compound & symmetry & system & functional & remark & result \\
\hline
monoclinic HfO2 & P21/c & vacancy of Hf next to interstitial Li, charge -1 & r2SCAN & such values missed their lab check & initial-state O 1s core-level binding energy shift relative to the pristine crystal for an atom 1.9 Å from the defect center -0.85 eV; initial-state O 1s core-level binding energy shift relative to the pristine crystal for an atom 2.0 Å from the defect center -0.84 eV; initial-state O 1s core-level binding energy shift relative to the pristine crystal for an atom 2.1 Å from the defect center 1.49 eV; initial-state O 1s core-level binding energy shift relative to the pristine crystal for an atom 2.2 Å from the defect center -0.67 eV; initial-state O 1s core-level binding energy shift relative to the pristine crystal for an atom 2.3 Å from the defect center 1.93 eV; initial-state O 1s core-level binding energy shift relative to the pristine crystal for an atom 2.5 Å from the defect center -0.55 eV \\
wurtzite beryllium oxide & P6$_{3}$mc & $\mathrm{B_{Be}}$–$\mathrm{F_{O}}$ center, defect charge of 0 & r2SCAN & such values missed their lab check & initial-state O 1s core-level binding energy shift relative to the pristine crystal for an atom 4.5 Å from the defect center -0.40 eV \\